Simulation summary

[HSE06-D3(BJ)//r2SCAN+rVV10] α-Al₂O₃ (0001) surface without adsorbates, etch step *OH + *OH → *O + H2O(g) (H2O forming from OH and a neighbouring OH; once the site has reacted with 2 HBr), simulation cell of 1.37 nm² (remark: not checked against measurements; may include halogens' moves to other cations; other bonds change too; the initial surface may have a lower form): reaction energy (to the separated products, at the best site found) = 2.74 eV
[HSE06 on r2SCAN geometries] amorphous InGaZnO₄ generated with a cooling rate of 3 K/ps, O atom (bonded to 1 Ga and 2 Zn; 2.99 Å from the defect) at an O vacancy holding one H (charge -1; as H on metal; the missing O was bonded to 1 Ga and 3 Zn; nearest metals Zn at 2.0 Å, Ga at 2.0 Å, In at 2.1 Å, Zn at 2.8 Å and Ga at 2.9 Å) (remark: such values missed their lab check; a learned potential made the glass; metals trap two of the electrons, and in HSE06 such forms are almost never as stable as charge +1): C_Q (e²qQ/h) of ¹⁷O = 3.85 MHz